First-principles data

compound; symmetry; functional; energy of mixing from InGa2Al2Sb5 and InGa2Al2As5 in the Cm structure [meV/atom]
Al2AsGa2InSb4; Cm; PBE; 17.15